Formula  Symmetry  Theory  Volume [Å³/atom]
Heusler MnCo2Sb  Fm-3m  r²SCAN  13